{"formula": "low-density amorphous InGaZnO₄ (4.75 g/cm³)", "case": "O atom (bonded to 1 In, 1 Ga and 1 Zn at 1.81 to 2.03 Å), quenched structure 1, no defects", "xc": "LAK on r2SCAN geometries", "remark": "such values missed their lab check; a learned potential made the glass", "quadrupole coupling C_Q of ¹⁷O [MHz]": 3.35}